alpha-Al2O3 (R-3c), Re on Al's site, in its lowest form at each charge; DFT (r2SCAN) (remark: the supercell may bias an open shell's anisotropy; not checked against measurements); linear strain dependence of the formation energy under in-plane biaxial tension on (001), defect charge -1, Fermi level pinned at the valence band edge -361 meV/%; minimum ∂E_form/∂ε over orientations, uniaxial tension along [100] with lateral relaxation, charge state -1, Fermi level at E_v -133 meV/%; upper limit over orientations of the formation energy vs. tensile strain slope, uniaxial stress along [100], charge -1, Fermi energy at the valence band edge -122 meV/%
monoclinic Ga2O3, Al_{Ga}–Mg_{Ga} center, lowest-energy structure taken separately for each charge; DD-r2SCAN (remark: the supercell may bias an open shell's anisotropy; not checked against measurements); linear strain dependence of the formation energy under in-plane biaxial tension on (001), defect charge +1, Fermi level pinned at the valence band edge -18 meV/%; ∂E_form/∂ε for [100] uniaxial loading with free lateral relaxation, tensile strain positive, charge +1, Fermi energy at the VBM 1 meV/%
HfO2 (Pca21), N_{O}–Ta_{Hf} center, lowest-energy structure taken separately for each charge; DD-r2SCAN (remark: the supercell may bias an open shell's anisotropy; not checked against measurements); linear strain dependence of the formation energy under in-plane biaxial tension on (001), defect charge +1, Fermi level pinned at the valence band edge 44 meV/%; ∂E_form/∂ε for [100] uniaxial loading with free lateral relaxation, tensile strain positive, charge +1, Fermi energy at the VBM -7 meV/%